formula  system  functional  remark  result
bare α-quartz SiO2(0001), closed by siloxane bridges  etch step (*O)2SiF2 + H2O(g) → (*O)SiF2(OH) + *OH (H2O breaking the Si-O back bond; once the site has reacted with 2 HF), 1.44 nm² slab cell  RPBE//r2SCAN+rVV10  not checked against measurements  adsorption energy of the reactant in the initial state, negative when bound 0.02 eV; reaction energy from the separated reactants to the product 0.18 eV; E_rxn at the lowest-energy site found, separated reactants → product -0.07 eV
fluorinated monoclinic ZrO2(-111), with 18.0 F per nm²  etch step HBr(g) → Br (on 1 Zr) + H (on 1 O), with the surface's Zr-F and Zr-F formed, and O-Zr and Zr-F parted (HBr splitting its H-Br bond, starting over Zr and O), 1.33 nm² cell  rev-vdW-DF2//r2SCAN+rVV10  not checked against measurements; the surface is metastable, as it has a lower form  energy of adsorption before reaction (negative = favourable) -0.29 eV; reaction energy from separated reactants to product 0.61 eV
zinc-blende ZnS(110) with 1 ML H2S relative to surface Zn, 1/3 ML of it dissociated into SH and H  reaction S-H* + ZnEt2 → S-ZnEt* + C2H6 (first ligand exchange), in-plane supercell area 1.22 nm²  HSE06-D3(BJ)//r2SCAN+rVV10  not checked against measurements; the reference surface relaxed to a lower form  ΔE_ads before reaction (negative if bound) -0.78 eV; reaction energy ΔE, separated reactants → separated products -2.32 eV; E(separated products, best site found) − E(separated reactants) -2.71 eV; E(adsorbed products) − E(separated reactants), before desorption -2.62 eV; energy cost of desorbing the gaseous product from the surface 0.30 eV
fully OH-capped Si(111) (1:1 ratio of OH to top-layer Si)  etch step (*Si)3Si(OH) + HF(g) → (*Si)2SiF(OH) + *SiH (HF breaking the Si-Si back bond), A_cell = 1.15 nm²  RPBE//r2SCAN+rVV10  not checked against measurements  energy of adsorption before reaction (negative = favourable) -0.40 eV; reaction energy from separated reactants to product -0.08 eV
fluorinated wurtzite ZnO(10-10), with 11.9 F per nm²  ligand transfer F* + CF3COOH → CF3COO* + HF, which hands CF3COO to a top Zn atom (originally bonded to 4 F and 1 O), 1.34 nm² cell  HSE06-D3(BJ)//r2SCAN+rVV10  not checked against measurements; the surface is metastable, as it has a lower form  adsorption energy of the reactant in the initial state, negative when bound -0.89 eV; energy of the adsorbed products relative to the separated reactants, before desorption -0.53 eV; energy of reaction from isolated reactants to desorbed products, with the surface in its most stable structure found -0.25 eV
clean InAs(110)  reaction Sb(CH3)3(g) → Sb(CH3)2* + CH3* (dissociative adsorption; Sb(CH3)2 goes to the As atom and CH3 to the In atom) at two bonded surface atoms (bare In and bare As), 1.57 nm² cell  r2SCAN+rVV10  not checked against measurements  ΔE_ads before reaction (negative if bound) -1.03 eV; reaction energy relative to the separated reactants -1.04 eV
clean Ge(111)-2×2 adatom surface  reaction GeH3CH3(g) → GeH2CH3* + H* (dissociative adsorption; GeH2CH3 goes to the Ge rest atom and H to the Ge adatom) at an adatom and the nearest rest atom (bare Ge and bare Ge), in-plane supercell area 1.66 nm²  r2SCAN+rVV10  not checked against measurements  ΔE_ads before reaction (negative if bound) -0.31 eV; reaction energy relative to the separated reactants -1.11 eV
bare Pt(111)  reaction MoOCl4 → MoOCl3* + Cl* (dissociative adsorption), 1.07 nm² cell  r2SCAN+rVV10  not checked against measurements; its electronic state is in doubt  ΔE_ads before reaction (negative if bound) -2.57 eV
β-Si3N4(0001) with 6.0 F and 6.0 NH per nm²  etch step (*N)2(*NH)SiF + H2O(g) → (*N)(*NH)SiF(OH) + *NH (H2O breaking the Si-N back bond (to *N)), 1.50 nm² cell  HSE06-D3(BJ)//r2SCAN+rVV10 with a CCSD(T) cluster correction  not checked against measurements  energy of adsorption before reaction (negative = favourable) -0.36 eV; reaction energy from separated reactants to product 0.79 eV
α-AlF3(01-12) with one added AlF3 unit  ligand transfer F* + TiCl4 → Cl* + TiFCl3, which hands Cl to the added Al atom (originally bonded to 5 F; already with 1 Cl in place of as many F), 1.92 nm² cell  ωB97M-V//r2SCAN+rVV10  not checked against measurements  adsorption energy of the reactant in the initial state, negative when bound -1.60 eV; overall reaction energy, separated reactants to separated products 0.28 eV; energy of the adsorbed products relative to the separated reactants, before desorption -1.52 eV; desorption energy of the gaseous reaction product 1.80 eV
GaF3(01-12) at its fivefold site  ligand transfer F* + SOCl2 → Cl* + SOFCl, which hands Cl to a top Ga atom (originally bonded to 5 F), 2.01 nm² cell  ωB97M-V//r2SCAN+rVV10  not checked against measurements  adsorption energy of the reactant in the initial state, negative when bound -1.49 eV; energy of the adsorbed products relative to the separated reactants, before desorption -0.91 eV
bare hexagonal La2O3(0001)  etch step SOCl2(g) → Cl (on 2 La) + SOCl (on 1 La and 1 O), with the surface's La-O formed (SOCl2 breaking its S-Cl bond), 1.20 nm² cell  r2SCAN+rVV10  not checked against measurements; the adsorbed state is a chemically bound adduct; the path starts from an adduct  energy of adsorption before reaction (negative = favourable) -0.98 eV
hydroxylated bixbyite In2O3(111) with 3.4 bridging OH/nm²  reaction O-H* + MgCp2 → O-Mg(C5H5)* + CpH (first ligand exchange), in-plane supercell area 1.78 nm²  rev-vdW-DF2//r2SCAN+rVV10  not checked against measurements  ΔE_ads before reaction (negative if bound) -1.34 eV; reaction energy ΔE, separated reactants → separated products -0.99 eV; E(adsorbed products) − E(separated reactants), before desorption -1.52 eV; energy cost of desorbing the gaseous product from the surface 0.53 eV
Si0.5Ge0.5(100)-(2×1), with one Cl on each dimer atom  etch step Cl(g) → Cl (on the site's own Ge), with none of the surface's bonds parted, though Ge-Ge is stretched to 3.0 Å (the first reaction of Cl• near the Ge-Si dimer bond of (*Ge)2(*SiCl)GeCl), at a site where one Ge atom starts bonded to Cl at 2.16, Ge at 2.44, Ge at 2.45, Si at 2.47 Å, 1.22 nm² cell  RPBE//r2SCAN+rVV10  not checked against measurements; one random arrangement of the alloy; without the halogen atom's spin-orbit coupling  adsorption energy of the reactant in the initial state, negative when bound -0.09 eV
hydroxylated α-Al2O3(0001) with 15.3 bridging OH/nm²  reaction O-H* + FeCp2 → O-Fe(C5H5)* + CpH (first ligand exchange), in-plane supercell area 1.37 nm²  HSE06-D3(BJ)//r2SCAN+rVV10  not checked against measurements  ΔE_ads before reaction (negative if bound) -0.84 eV
clean AlN(0001)-2×2 with Al adatoms  reaction N2H4(g) → NH2* + NH2* (dissociative adsorption; NH2 goes to the Al adatom and NH2 to the Al rest atom) at an adatom and the nearest rest atom (bare Al and bare Al), 1.00 nm² cell  HSE06-D3(BJ)//r2SCAN+rVV10  not checked against measurements; an electron probably moves on adsorption; the surface has already gained unpaired spins  ΔE_ads before reaction (negative if bound) -2.05 eV